| formula | space group | system | theory | remark | result |
|---|---|---|---|---|---|
| cubic GaW₃ | Pm3̄n | - | r2SCAN | - | lattice parameter along the a axis 4.972 Å; ρ 16.79 g/cm3; average nearest-neighbor distance ⟨dNN⟩ 2.559 Å; mean interatomic distance between tungsten and its 14 nearest neighbouring atoms 2.889 Å |
| cubic InLaF₆ | Fm3̄m | - | r2SCAN | - | lattice parameter along the a axis 8.814 Å |
| L12 Pt₃Cr | - | Ir replacing Cr (Ir_Cr), 1 in every 8 substituted | PBEsol | doubtful | lattice parameter along the a axis 3.867 Å; avg. dopant–NN distance (12 neighbors) 2.751 Å; volume change per atom 0.413 % |
| cubic GaAuZr | F4̄3m | - | HSE06 | - | lattice parameter along the a axis 6.259 Å; ρ 9.698 g/cm3; average nearest-neighbor distance ⟨dNN⟩ 2.710 Å; mean interatomic distance between gallium and its 4 nearest neighbouring atoms 2.710 Å |
| monoclinic Al₂In₃As₄Sb | C2 | Mg replacing Al (Mg_Al) (next to 4 As), 1 in every 6 substituted | r2SCAN | - | lattice parameter along the a axis 6.018 Å; b-axis length 30.43 Å; length of lattice vector c 4.226 Å; avg. dopant–NN distance (4 neighbors) 2.615 Å; volume change per atom 0.992 % |
| tetragonal Ga₂V₅Si | I4/mcm | - | r2SCAN | - | lattice parameter along the a axis 6.308 Å; length of lattice vector c 10.91 Å |
| trigonal Zn₂Au₂LaBa | P3̄m1 | Ga replacing Zn (Ga_Zn), 1 in every 8 substituted | r2SCAN | - | lattice parameter along the a axis 4.623 Å; length of lattice vector c 8.355 Å; avg. dopant–NN distance (3 neighbors) 2.659 Å; volume change per atom 0.211 % |
| CrFe4Ir | F-43m | - | r2SCAN | - | lattice parameter along the a axis 6.770 Å |
| cubic InFe₇N₂ | Fm3̄m | - | r2SCAN | - | lattice parameter along the a axis 7.690 Å |
| tetragonal Zr₁₂HfMg₃ | P4/mmm | Cu replacing Mg (Cu_Mg) (site 1 of 2), 1 in every 6 substituted | r2SCAN | - | lattice parameter along the a axis 4.488 Å; length of lattice vector c 17.77 Å; avg. dopant–NN distance (12 neighbors) 3.087 Å; volume change per atom -1.430 % |
| tetragonal SnIn₄Te₅ | I4/mmm | - | r2SCAN | - | lattice parameter along the a axis 4.425 Å; length of lattice vector c 31.36 Å; ρ 6.576 g/cm3; average nearest-neighbor distance ⟨dNN⟩ 3.128 Å; min. internuclear distance 3.127 Å |
| orthorhombic HfLiScSe₄ | Imma | - | HSE06 | - | lattice parameter along the a axis 7.766 Å; b-axis length 7.861 Å; length of lattice vector c 11.07 Å; ρ 5.368 g/cm3; average nearest-neighbor distance ⟨dNN⟩ 2.564 Å; mean interatomic distance between lithium and its 4 nearest neighbouring atoms 2.525 Å |